Computed values

Cu<sub>2</sub>CsCl<sub>3</sub> in Cmcm
functional: PBEsol
conduction-band effective mass: 0.40 m0

ZnSiO<sub>3</sub> in Cm, (001) biaxial strain, ε = -2%
functional: PBE+D4
conduction-band effective mass: 0.32 m0

Y<sub>2</sub>Si<sub>2</sub>O<sub>7</sub> in P2<sub>1</sub>/m, uniaxial strain ε = +2% along [100]
functional: PBEsol
conduction-band effective mass: 0.48 m0

VTaSe<sub>5</sub> in Pm
functional: LDA
remark: doubtful: the gap is so narrow that the bands may be inverted
conduction-band effective mass: 1.52 m0